SrPbAsBr in Pmm2 by PBE+D3(BJ) -> ΔEf -0.8 eV atom⁻¹
Ti3Ru5 in Im-3m by PW91 (remark: doubtful: it includes the strain energy of another functional's geometry) -> ΔEf -0.4 eV atom⁻¹